Relaxed structures from a DFT study of the etch step (*N)2(*NH)SiF + HF(g) + NH3(g) → (*N)2SiF2 + *NH2 + NH3(g) (HF breaking the Si-N back bond (to *NH), with NH3 as the proton's relay) on amorphous Si3N4 with 4.3 NH2 and 4.3 NH per nm²

They can include metastable forms, forms that only their symmetry keeps from distorting, and reference structures, such as a clean host or a free molecule. Many lattices were held, and may come from another functional. Learned potentials proposed many of the starting structures, and made any amorphous part.

A slab (1 F, 26 H, 45 N and 31 Si atoms), relaxed in r2SCAN+rVV10 with the first 39 atoms held:
103
Lattice="10.7284 0 0 0.5929 10.8538 0 0 0 25" pbc="T T F"
H 2.188 4.547 6
H 5.754 2.33 6.18
H 10.494 4.261 6.169
H 3.997 7.335 6.398
H 6.981 8.052 6.418
H 3.483 2.948 6.589
H 6.258 10.457 6.727
H 5.228 4.859 6.786
Si 1.007 4.577 6.898
H 1.956 8.568 7.009
H 10.335 1.802 7.179
N 3.734 6.919 7.282
Si 5.192 1.868 7.478
N 3.711 2.662 7.536
N 8.811 6.255 7.483
H 2.967 10.382 7.474
N 5.474 0.144 7.553
H 8.732 0.884 7.606
H 11.187 8.916 7.608
N 0.959 6.191 7.706
Si 7.428 7.49 7.714
N 8.138 0.096 7.828
Si 4.791 5.75 7.882
Si 2.231 7.385 7.867
N 10.335 8.554 8.019
N 1.193 3.546 8.275
Si 10.277 6.88 8.401
N 3.258 10.443 8.433
Si 10.619 2.415 8.501
N 6.178 6.616 8.522
Si 6.697 0.455 8.707
N 6.376 2.136 8.839
Si 2.889 3.427 8.774
Si 9.291 9.658 8.783
Si 8.696 4.95 8.914
N 7.897 8.588 8.904
N 9.094 3.269 8.985
N 3.942 4.813 9.137
N 2.371 7.853 9.543
Si 2.26 0.795 9.618
N 0.539 1.141 9.567
Si 3.482 9.26 9.628
Si 7.494 3.032 9.822
N 9.802 5.962 9.785
N 7.272 4.741 9.889
N 3.083 2.264 9.998
N 4.978 8.627 9.997
Si 6.637 8.916 10.039
Si 6.424 6.201 10.217
N 7.103 10.531 10.345
N 9.643 10.518 10.315
Si 3.919 5.094 10.826
N 3.417 10.555 10.807
Si 10.517 0.275 10.903
Si 1.963 7.065 11.1
N 7.035 7.591 11.1
N 5.011 6.283 11.246
N 2.292 5.342 11.263
N 7.76 2.444 11.433
Si 10.037 5.741 11.448
Si 8.428 10.324 11.512
Si 3.637 2.451 11.629
N 4.632 3.796 11.646
Si 4.697 7.945 11.614
N 0.959 9.689 11.615
N 10.529 4.106 11.811
N 11.109 7.055 11.754
N 3.031 7.995 12.14
N 4.732 1.261 12.204
N 10.453 1.362 12.274
Si 9.41 2.788 12.286
Si 4.365 10.7 12.259
Si 6.433 1.726 12.448
Si 1.456 4.259 12.391
Si 10.637 8.573 12.422
N 8.96 8.858 12.376
N 8.729 6.02 12.51
Si 7.921 7.5 12.544
N 2.208 2.688 12.576
H 4.94 4.09 12.567
N 5.258 9.279 12.586
Si 2.139 9.368 12.841
N 7.363 0.38 12.895
Si 1.249 1.399 13.228
H 8.585 5.289 13.209
N 2.935 10.836 13.315
H 5.758 9.115 13.455
F 6.258 2.717 13.71
H 7.818 10.668 13.72
N 8.937 3.303 13.859
N 1.604 4.976 13.948
N 0.857 8.808 13.877
N 7.034 7.641 14.033
H 1.271 5.923 14.06
H 8.166 2.857 14.334
H 6.404 6.877 14.255
H 9.732 3.388 14.484
H 0.964 8.139 14.626
H 1.349 4.398 14.738
N 0.733 1.829 14.82
H 7.631 7.797 14.837
H 10.643 1.314 15.127
H 1.458 1.718 15.52

A slab (2 F, 30 H, 46 N and 31 Si atoms), relaxed in r2SCAN+rVV10 with the first 39 atoms held:
109
Lattice="10.7284 0 0 0.5929 10.8538 0 0 0 25" pbc="T T F"
H 2.188 4.547 6
H 5.754 2.33 6.18
H 10.494 4.261 6.169
H 3.997 7.335 6.398
H 6.981 8.052 6.418
H 3.483 2.948 6.589
H 6.258 10.457 6.727
H 5.228 4.859 6.786
Si 1.007 4.577 6.898
H 1.956 8.568 7.009
H 10.335 1.802 7.179
N 3.734 6.919 7.282
Si 5.192 1.868 7.478
N 3.711 2.662 7.536
N 8.811 6.255 7.483
H 2.967 10.382 7.474
N 5.474 0.144 7.553
H 8.732 0.884 7.606
H 11.187 8.916 7.608
N 0.959 6.191 7.706
Si 7.428 7.49 7.714
N 8.138 0.096 7.828
Si 4.791 5.75 7.882
Si 2.231 7.385 7.867
N 10.335 8.554 8.019
N 1.193 3.546 8.275
Si 10.277 6.88 8.401
N 3.258 10.443 8.433
Si 10.619 2.415 8.501
N 6.178 6.616 8.522
Si 6.697 0.455 8.707
N 6.376 2.136 8.839
Si 2.889 3.427 8.774
Si 9.291 9.658 8.783
Si 8.696 4.95 8.914
N 7.897 8.588 8.904
N 9.094 3.269 8.985
N 3.942 4.813 9.137
N 2.371 7.853 9.543
Si 2.259 0.794 9.618
N 0.538 1.145 9.571
Si 3.486 9.26 9.634
Si 7.497 3.033 9.823
N 9.804 5.963 9.779
N 7.273 4.741 9.887
N 3.082 2.263 9.996
N 4.979 8.634 10.021
Si 6.64 8.913 10.042
Si 6.427 6.205 10.218
N 7.098 10.531 10.337
N 9.639 10.528 10.32
Si 3.926 5.089 10.825
N 3.411 10.557 10.812
Si 10.515 0.28 10.908
Si 1.971 7.057 11.106
N 7.036 7.59 11.097
N 5.011 6.28 11.244
N 2.303 5.331 11.287
N 7.774 2.448 11.437
Si 10.021 5.741 11.436
Si 8.415 10.328 11.517
Si 3.644 2.452 11.623
N 4.648 3.79 11.629
Si 4.721 7.939 11.639
N 0.95 9.687 11.619
N 10.508 4.104 11.791
N 11.11 7.04 11.757
N 4.729 1.265 12.212
N 3.034 7.987 12.152
N 10.47 1.364 12.29
Si 9.411 2.777 12.286
Si 4.369 10.7 12.262
Si 6.44 1.718 12.45
Si 1.421 4.233 12.373
Si 10.62 8.561 12.396
N 8.948 8.851 12.36
H 5.003 4.078 12.534
N 8.705 6.008 12.484
N 2.214 2.697 12.571
Si 7.895 7.497 12.575
N 5.273 9.285 12.604
Si 2.137 9.359 12.832
N 7.35 0.374 12.898
H 8.552 5.292 13.184
Si 1.273 1.389 13.257
N 2.936 10.821 13.32
H 5.608 9.139 13.55
F 6.276 2.747 13.689
H 7.677 10.654 13.717
N 9.012 3.191 13.906
N 0.841 8.787 13.876
N 1.291 4.842 13.997
N 7.042 7.532 14.044
H 0.952 5.795 14.063
H 8.106 3.083 14.331
H 9.625 3.836 14.385
H 6.843 6.675 14.536
H 2.13 4.756 14.559
H 0.981 8.046 14.553
H 9.177 0.716 14.704
H 7.172 8.336 14.673
N 0.86 1.622 14.907
H 10.412 10.065 14.855
H 0.404 2.495 15.142
F 7.435 9.939 15.265
N 9.758 10.737 15.297
H 8.697 10.332 15.358
H 1.659 1.483 15.514
H 9.555 0.152 16.194

A slab (1 F, 26 H, 45 N and 31 Si atoms), relaxed in r2SCAN+rVV10 with the first 39 atoms held:
103
Lattice="10.7284 0 0 0.5929 10.8538 0 0 0 25" pbc="T T F"
H 2.188 4.547 6
H 5.754 2.33 6.18
H 10.494 4.261 6.169
H 3.997 7.335 6.398
H 6.981 8.052 6.418
H 3.483 2.948 6.589
H 6.258 10.457 6.727
H 5.228 4.859 6.786
Si 1.007 4.577 6.898
H 1.956 8.568 7.009
H 10.335 1.802 7.179
N 3.734 6.919 7.282
Si 5.192 1.868 7.478
N 3.711 2.662 7.536
N 8.811 6.255 7.483
H 2.967 10.382 7.474
N 5.474 0.144 7.553
H 8.732 0.884 7.606
H 11.187 8.916 7.608
N 0.959 6.191 7.706
Si 7.428 7.49 7.714
N 8.138 0.096 7.828
Si 4.791 5.75 7.882
Si 2.231 7.385 7.867
N 10.335 8.554 8.019
N 1.193 3.546 8.275
Si 10.277 6.88 8.401
N 3.258 10.443 8.433
Si 10.619 2.415 8.501
N 6.178 6.616 8.522
Si 6.697 0.455 8.707
N 6.376 2.136 8.839
Si 2.889 3.427 8.774
Si 9.291 9.658 8.783
Si 8.696 4.95 8.914
N 7.897 8.588 8.904
N 9.094 3.269 8.985
N 3.942 4.813 9.137
N 2.371 7.853 9.543
Si 2.26 0.795 9.619
N 0.539 1.142 9.567
Si 3.483 9.26 9.628
Si 7.495 3.032 9.822
N 9.802 5.959 9.783
N 7.271 4.74 9.886
N 3.08 2.265 10
N 4.978 8.626 10
Si 6.637 8.916 10.04
Si 6.426 6.201 10.217
N 7.103 10.531 10.345
N 9.644 10.518 10.314
Si 3.92 5.093 10.825
N 3.418 10.554 10.807
Si 10.517 0.276 10.904
Si 1.961 7.067 11.097
N 7.034 7.592 11.1
N 5.012 6.281 11.248
N 2.296 5.345 11.27
N 7.761 2.442 11.432
Si 10.038 5.742 11.447
Si 8.429 10.325 11.512
Si 3.634 2.45 11.632
N 4.63 3.794 11.644
Si 4.699 7.943 11.615
N 0.961 9.692 11.619
N 11.105 7.061 11.736
N 10.531 4.105 11.807
N 3.03 7.988 12.147
N 4.731 1.26 12.207
N 10.451 1.364 12.274
Si 9.411 2.791 12.286
Si 4.364 10.698 12.261
Si 6.434 1.725 12.449
Si 1.451 4.262 12.393
Si 10.638 8.571 12.418
N 8.96 8.86 12.374
N 8.719 6.013 12.496
Si 7.925 7.499 12.542
N 2.204 2.687 12.58
H 4.963 4.084 12.557
N 5.258 9.277 12.587
Si 2.136 9.365 12.847
N 7.365 0.38 12.896
Si 1.245 1.394 13.233
H 8.605 5.3 13.217
N 2.936 10.833 13.319
H 5.744 9.105 13.463
F 6.261 2.719 13.709
H 7.82 10.667 13.72
N 8.942 3.318 13.854
N 1.494 5.013 13.939
N 0.856 8.791 13.876
H 1.886 5.939 14.024
N 7.054 7.642 14.04
H 6.504 6.835 14.318
H 8.195 2.864 14.357
H 9.735 3.492 14.464
H 0.952 8.086 14.594
N 0.728 1.81 14.824
H 1.664 4.441 14.752
H 7.647 7.899 14.82
H 10.588 1.37 15.101
H 1.423 1.634 15.54

A slab (2 F, 30 H, 46 N and 31 Si atoms), relaxed in r2SCAN+rVV10 with the first 39 atoms held:
109
Lattice="10.7284 0 0 0.5929 10.8538 0 0 0 25" pbc="T T F"
H 2.188 4.547 6
H 5.754 2.33 6.18
H 10.494 4.261 6.169
H 3.997 7.335 6.398
H 6.981 8.052 6.418
H 3.483 2.948 6.589
H 6.258 10.457 6.727
H 5.228 4.859 6.786
Si 1.007 4.577 6.898
H 1.956 8.568 7.009
H 10.335 1.802 7.179
N 3.734 6.919 7.282
Si 5.192 1.868 7.478
N 3.711 2.662 7.536
N 8.811 6.255 7.483
H 2.967 10.382 7.474
N 5.474 0.144 7.553
H 8.732 0.884 7.606
H 11.187 8.916 7.608
N 0.959 6.191 7.706
Si 7.428 7.49 7.714
N 8.138 0.096 7.828
Si 4.791 5.75 7.882
Si 2.231 7.385 7.867
N 10.335 8.554 8.019
N 1.193 3.546 8.275
Si 10.277 6.88 8.401
N 3.258 10.443 8.433
Si 10.619 2.415 8.501
N 6.178 6.616 8.522
Si 6.697 0.455 8.707
N 6.376 2.136 8.839
Si 2.889 3.427 8.774
Si 9.291 9.658 8.783
Si 8.696 4.95 8.914
N 7.897 8.588 8.904
N 9.094 3.269 8.985
N 3.942 4.813 9.137
N 2.371 7.853 9.543
Si 2.259 0.794 9.62
N 0.537 1.147 9.577
Si 3.49 9.26 9.633
Si 7.496 3.033 9.818
N 9.799 5.959 9.786
N 7.272 4.741 9.883
N 3.086 2.26 9.991
N 4.983 8.631 10.024
Si 6.646 8.907 10.048
Si 6.426 6.201 10.219
N 7.098 10.529 10.34
N 9.637 10.524 10.321
Si 3.919 5.095 10.825
N 3.41 10.553 10.814
Si 10.51 0.28 10.909
Si 1.965 7.06 11.097
N 7.061 7.576 11.093
N 5.01 6.284 11.246
N 2.285 5.337 11.255
N 7.774 2.45 11.422
Si 10.025 5.742 11.442
Si 8.412 10.346 11.523
Si 3.633 2.451 11.624
N 4.624 3.797 11.642
Si 4.705 7.941 11.637
N 0.95 9.694 11.63
N 11.106 7.049 11.748
N 10.507 4.117 11.849
N 3.028 7.987 12.149
N 4.727 1.267 12.206
N 10.447 1.351 12.299
Si 9.417 2.773 12.294
Si 4.368 10.704 12.265
Si 6.434 1.75 12.448
Si 1.458 4.254 12.39
Si 10.621 8.565 12.396
N 8.949 8.878 12.382
N 2.189 2.678 12.548
N 8.699 6.007 12.503
H 4.942 4.085 12.562
Si 7.902 7.515 12.577
N 5.268 9.281 12.604
Si 2.139 9.359 12.838
N 7.342 0.398 12.905
Si 1.261 1.388 13.257
N 2.933 10.825 13.326
H 8.932 5.656 13.425
H 5.635 9.15 13.54
F 6.262 2.783 13.672
H 7.648 10.675 13.712
N 1.65 4.983 13.932
N 0.855 8.755 13.877
N 9.025 3.047 13.967
H 1.442 5.966 14.026
H 8.517 3.911 14.119
N 7.118 7.551 14.075
H 8.41 2.331 14.345
H 6.589 6.775 14.442
H 9.199 0.381 14.468
H 1.01 7.992 14.525
H 7.175 8.367 14.695
H 1.398 4.466 14.763
N 0.772 1.679 14.87
H 10.781 2.386 14.997
H 10.441 9.844 14.962
F 7.415 9.959 15.297
N 9.774 10.583 15.255
H 8.682 10.232 15.373
H 1.505 1.727 15.565
H 9.57 0.216 16.055
